Computed values

## In4AsPBi2 (space group I-4)
DFT (r2SCAN) results
density: 6.324 g cm⁻³
average nearest-neighbor distance: 2.676 Å
unit-cell edge length a: 6.392 Å
unit-cell edge length c: 12.64 Å
average nearest-neighbor distance around As (CN = 4): 2.665 Å
average nearest-neighbor distance around P (CN = 4): 2.588 Å